crystal & space group & theory & result \\
\hline
LaBiSnO$_6$ & P$\bar{3}$1c, no. 163 & DFT (r2SCAN) & rms displacement of O along c at 298 K 0.095 Å; O RMS displacement ⊥ c at 298 K 0.090 Å \\
BiP$_4$O$_{12}$ & C2/c, no. 15 & DFT (r2SCAN) & Bi a-axis RMS displacement at 298 K 0.080 Å; rms displacement of Bi along the b axis at 298 K 0.082 Å; rms displacement of Bi along c at 298 K 0.081 Å; P a-axis RMS displacement at 298 K 0.081 Å; rms displacement of P along the b axis at 298 K 0.080 Å; rms displacement of P along c at 298 K 0.090 Å \\
Magnéli phase Ti$_7$O$_{13}$ & - & r2SCAN+U & Ti a-axis RMS displacement at 298 K 0.066 Å; rms displacement of Ti along the b axis at 298 K 0.068 Å; rms displacement of Ti along c at 298 K 0.066 Å; O a-axis RMS displacement at 298 K 0.073 Å; rms displacement of O along the b axis at 298 K 0.074 Å; rms displacement of O along c at 298 K 0.073 Å \\
ScGaS$_3$ & Pnma, no. 62 & DFT (r2SCAN) & Sc a-axis RMS displacement at 298 K 0.114 Å; rms displacement of Sc along the b axis at 298 K 0.089 Å; rms displacement of Sc along c at 298 K 0.106 Å; Ga a-axis RMS displacement at 298 K 0.119 Å; rms displacement of Ga along the b axis at 298 K 0.094 Å; rms displacement of Ga along c at 298 K 0.109 Å \\
K$_2$LiTiAs$_2$ & Ibam, no. 72 & r2SCAN+rVV10 & Ti a-axis RMS displacement at 298 K 0.090 Å; rms displacement of Ti along the b axis at 298 K 0.102 Å; rms displacement of Ti along c at 298 K 0.089 Å; As a-axis RMS displacement at 298 K 0.102 Å; rms displacement of As along the b axis at 298 K 0.114 Å; rms displacement of As along c at 298 K 0.099 Å \\
Tl2TeI2Cl4 & I4/m & r2SCAN+rVV10 & rms displacement of Cl along c at 298 K 0.182 Å; Cl RMS displacement ⊥ c at 298 K 0.197 Å \\
ZnCoO$_3$ & C2/c, no. 15 & r2SCAN+U & Zn a-axis RMS displacement at 298 K 0.085 Å; rms displacement of Zn along the b axis at 298 K 0.081 Å; rms displacement of Zn along c at 298 K 0.080 Å; Co a-axis RMS displacement at 298 K 0.064 Å; rms displacement of Co along the b axis at 298 K 0.059 Å; rms displacement of Co along c at 298 K 0.054 Å \\
K$_2$Zr(NH$_2$)$_6$ & R$\bar{3}$c, no. 167 & DFT (r2SCAN) & rms displacement of K along c at 298 K 0.204 Å; K RMS displacement ⊥ c at 298 K 0.190 Å; rms displacement of Zr along c at 298 K 0.117 Å; Zr RMS displacement ⊥ c at 298 K 0.114 Å; rms displacement of N along c at 298 K 0.172 Å; N RMS displacement ⊥ c at 298 K 0.165 Å \\